DFT (r2SCAN) predicts that the GaAu<sub>2</sub>MgSr (112) surface (space group I-4m2) (Au-terminated, with SrMgGa beneath) has an E<sub>vac</sub> − E<sub>F</sub> of 3.5 eV. DFT (r2SCAN) gives the AgIr<sub>4</sub>Sc<sub>5</sub> (100) surface (space group P4/mmm) (terminated by Ag (out of Ir<sub>4</sub>Ag), with 5 Sc beneath) an E<sub>vac</sub> − E<sub>F</sub> of 3.8 eV.